Simulation summary

| Crystal | Case | Method | Remark | Result |
|---|---|---|---|---|
| amorphous HfSiO4 | reaction Si-O + H2O → Si-OH + H-O of one molecule with one Si-O bond, at one 1.62 Å bond picked as typical, with the attacked Si bonded to 4 O, and the leaving O to 2 Si at an angle of 140° to the bond | r²SCAN on r²SCAN+rVV10 geometries | the same calculation in r2SCAN+rVV10 missed its lab check on reaction energies; a learned potential made the glass; other bonds change too; the search is unsure in glasses with a metal | reaction energy relative to the gas-phase molecule and the pristine glass (negative = exothermic) 0.34 eV |
| the reaction CH2CHCHC* → CHCHCHC* + H* on Si-terminated Mo3Si(110) | - | r²SCAN+rVV10//rev-vdW-DF2 | not checked against measurements | ΔEr (each adsorbed species calculated separately) 0.22 eV |
| Si(100)-(2×1), with one H on each dimer atom | reaction Si-H* + Si3H8 → Si-SiH3* + SiH3(SiH3), 1.18 nm² cell | rev-vdW-DF2//r²SCAN+rVV10 | not checked against measurements | reaction energy with the products still adsorbed, referenced to the separated reactants -0.46 eV; overall energy change of reaction from isolated reactants to isolated products -0.26 eV; byproduct desorption energy, E_des 0.20 eV |
| the reaction Al(acac)(CH3)* → Al(CH3)* + acac* on Ru(10-15) | acac: acetylacetonate | r²SCAN+rVV10//rev-vdW-DF2 | this method puts whole depositions too far uphill | ΔEr (each adsorbed species calculated separately) 0.20 eV |
| amorphous TiO2 with 4.1 OH per nm² | reaction MoO2Br2 → MoO2Br* + Br*, 1.46 nm² cell | ωB97M-V//r²SCAN+rVV10 | not checked against measurements; one patch of a glass that a learned potential made | reaction energy with the products still adsorbed, referenced to the separated reactants -1.20 eV |
| RhCl3(a) → RhCl2(a) + Cl(a) on the Rh(211) facet | - | RPBE//rev-vdW-DF2 | this method puts whole depositions too far uphill | ΔEr (each adsorbed species calculated separately) -0.63 eV |
| otherwise H-saturated 4H-SiC(11-20) | reaction SiCl2(g) → SiCl2* (addition to dangling bonds; the Si atom bridges the two sites) at two bonded surface atoms (bare Si and bare C), 1.07 nm² surface cell | ωB97M-V//r²SCAN+rVV10 | not checked against measurements | reaction energy relative to the separated reactants -2.02 eV |
| SiHBr* → SiH* + Br* on the Si/Ti-terminated C54-TiSi2(131) surface (lattice parameters a < b < c) | - | rev-vdW-DF2 | not checked against measurements | ΔEr (each adsorbed species calculated separately) -0.62 eV |
| otherwise H-covered Si(001)-2×1, with one Sb atom in the nearest like top site that isn't bonded to the site | reaction Cl* + H* → HCl(g) (recombinative desorption) at the two atoms of one dimer (Si-Cl and Si-H), no H on Sb, 2.36 nm² cell | HSE06-D3(BJ)//r²SCAN+rVV10 | not checked against measurements | reaction energy with products at infinite separation 3.03 eV; reaction energy to the adsorbed products, before desorption 2.68 eV; E_des (product) 0.34 eV |
| surface reaction AlClI2_ads → AlClI_ads + I_ads on CoAl(110), Al/Co termination | - | RPBE//rev-vdW-DF2 | this method puts whole depositions too far uphill; an adsorbate has partly split; a bond is so stretched that an adsorbate may be little more than its pieces | ΔEr (each adsorbed species calculated separately) -0.55 eV |
| OH-terminated α-cristobalite SiO2(101), 4.9 single SiOH/nm² | reaction O-Hf(NEtMe)3* → O-Hf(NEtMe)(NMeCHMe)* + HNEtMe (hydrogen transfer between ligands; following O-H* + Hf(NEtMe)4 → O-Hf(NEtMe)3* + HNEtMe; the grafted Hf is bonded to one O and one OH of the surface), 1.63 nm² surface cell | rev-vdW-DF2//r²SCAN+rVV10 | not checked against measurements; other bonds change too | reaction energy with products at infinite separation 1.76 eV; reaction energy to the adsorbed products, before desorption 0.61 eV; E_des (product) 1.16 eV |
| amorphous Al2O3 with 7.2 OH per nm² | reaction C2H3O2* + H* → AcOH at a full inhibitor layer of acetic acid (bound by AcOH + OH* → C2H3O2* + H2O; 5.4 per nm²), 1.11 nm² cell | optB88-vdW//r²SCAN+rVV10 | r2SCAN+rVV10 missed its lab check on layers' densities and losses; one patch of a glass that a learned potential made; other bonds change too; the slab has a lower form | reaction energy with products at infinite separation 1.78 eV; byproduct desorption energy, E_des 0.53 eV |